Calculated properties

[r2SCAN] Ba2PtAmO6 (C2/m): effective density of valence states at 300 K = 1.5e+20 per cm³, distance to the next valence band of its spin = 0.06 eV, distance to the valence top of the other spin = 0.06 eV